{"compound": "ordered W0.5Mo0.5O3", "space_group": "Amm2, #38", "system": "W_Mo center, in the growth limit that most favours this defect", "method": "r2SCAN with HSE06 band edges", "formation energy in the 0 charge state with the Fermi level at the valence band maximum [eV]": 0.03}
{"compound": "SrInAs", "space_group": "Pnma, #62", "system": "holes", "method": "r2SCAN + SOC", "remark": "The undoped crystal's own electrons and holes change the coefficient by 10 μV/K or more up to 10²⁰ per cm³ at 300 K, up to 10²⁰ at 600 K and up to 10²⁰ at 900 K, and the second set's often at heavier doping and lower temperature too. Those values, of which some even have their sign reversed, hang on the overlap, and on giving electrons and holes the same relaxation time. r2SCAN can close a real gap. HSE06 gives these bands no gap", "Seebeck coefficient at 600 K and a carrier concentration of 1e+18 cm⁻³ [μV K⁻¹]": -6, "Seebeck coefficient at 600 K and a carrier concentration of 1e+19 cm⁻³ [μV K⁻¹]": -5}
{"compound": "FeO3", "space_group": "C2/m, #12", "method": "r2SCAN+U+rVV10", "number of electrons in occupied 3d states per Fe atom": 5.7, "centroid of the occupied Fe 3d PDOS (E_VBM = 0) [eV]": -4.97, "number of electrons in occupied 2p states per O atom": 4.5, "centroid of the occupied O 2p PDOS (E_VBM = 0) [eV]": -3.03}
{"compound": "C5H3N2S2", "space_group": "P21, #4", "method": "r2SCAN+rVV10 shifted to the HSE06 gap", "index of refraction n for 589 nm light": 1.86, "coefficient of direct absorption for 589 nm light [per μm]": 17}
{"compound": "VFe8", "space_group": "I4/mmm, #139", "method": "r2SCAN + SOC", "MAE per unit volume [MJ/m³]": -0.052, "magnetocrystalline anisotropy (MCA) [meV per magnetic atom]": -0.0039}
{"compound": "Tm6UO12", "space_group": "R-3, #148", "method": "DFT-r2SCAN", "remark": "4f levels left out", "formation energy E_f calculated with spin–orbit coupling (SOC) [eV atom⁻¹]": -3.939}
{"compound": "cubic ScAl3 (111) on a trigonal GaPO4 (0001) substrate", "method": "r2SCAN+rVV10", "remark": "this method failed a lab check: work of separation", "W_sep [J/m2]": 1.68}
{"compound": "CuAl3As2Se2", "space_group": "P-4m2, #115", "method": "HSE06 + SOC", "intrinsic thermopower at 900 K [μV K⁻¹]": -531}
{"compound": "LaPtAuIn2", "space_group": "P4/nmm, #129", "method": "DFT-r2SCAN", "platinum electric field gradient (V_zz) [×10²¹ V/m²]": 0.59, "platinum electric field gradient (EFG) asymmetry parameter": 0.00}
{"compound": "ordered Sn0.5Ge0.5Te", "space_group": "Pnma, #62", "method": "r2SCAN + SOC", "remark": "The undoped crystal's own electrons and holes change the coefficient by 10 μV/K or more up to 10¹⁸ per cm³ at 300 K, up to 10¹⁹ at 600 K and up to 10²⁰ at 900 K, and the second set's often at heavier doping and lower temperature too. Those values, of which some even have their sign reversed, hang on the gap, and on giving electrons and holes the same relaxation time. r2SCAN usually makes a gap too narrow. HSE06 gives these bands a gap of 0.47 eV", "intrinsic Seebeck coefficient along the c axis at room temperature [μV K⁻¹]": -223, "intrinsic Seebeck coefficient along the c axis at 600 K [μV K⁻¹]": -158, "intrinsic Seebeck coefficient along the c axis at 900 K [μV K⁻¹]": -159}
{"compound": "Cmcm TaB(010) on I23 Bi12GeO20(100)", "method": "r2SCAN+rVV10 with HSE06 band edges", "remark": "this method failed a lab check: a barrier's change between two metals on one substrate", "n-type Schottky barrier [eV]": 0.41}
{"compound": "FeNi3", "space_group": "R-3m, #166", "method": "r2SCAN + SOC", "MAE per unit volume [MJ/m³]": -0.14, "magnetocrystalline anisotropy (MCA) [meV per magnetic atom]": -0.0096, "measured": "FeNi3 (Pm-3m): magnetic anisotropy constant -0.0025 MJ/m³ (K1, atomically ordered)"}
{"compound": "lead cyanamide (PbCN2)", "space_group": "Pnma, #62", "method": "r2SCAN + SOC", "intrinsic S_aa(900 K) [μV K⁻¹]": 105, "b-axis Seebeck coefficient α_b (undoped, T = 900 K) [μV K⁻¹]": -548, "intrinsic Seebeck coefficient along the c axis at 900 K [μV K⁻¹]": -634}
{"compound": "Al5C3N", "space_group": "P63/mmc", "system": "N on C's site, site 4f at 1/3 2/3 0.14, in the growth that favours it most", "method": "r2SCAN with HSE06 band edges", "remark": "further charges may be stable", "formation energy in the +1 charge state with the Fermi level at the valence band maximum [eV]": -1.53, "formation energy in the 0 charge state with the Fermi level at the valence band maximum [eV]": 0.77}
{"compound": "CaPt4Bi12", "space_group": "Im-3", "method": "r2SCAN+rVV10", "platinum electric field gradient (V_zz) [×10²¹ V/m²]": 1.21, "platinum electric field gradient (EFG) asymmetry parameter": 0.00}
{"compound": "K2HgGeBr6", "space_group": "R3, #146", "method": "r2SCAN+rVV10", "mercury electric field gradient (V_zz) [×10²¹ V/m²]": 2.76, "mercury electric field gradient (EFG) asymmetry parameter": 0.00, "magnitude of C_Q(Hg) [MHz]": 25.8, "highest ν_NQR(Hg) [MHz]": 12.9}